Simulation summary

r2SCAN gives P_{Te} in ThGeTe (space group I4/mmm, no. 139) (site fraction 1/10) a lattice constant a of 4.205 Å, a lattice parameter c of 18.36 Å, a mean dopant-site bond length (CN = 9) of 3.443 Å and a volume change per atom of -1.474 %.

HSE06 predicts that GaAl3As3Bi (space group R3m) has a computed min. direct gap of 0.185 eV.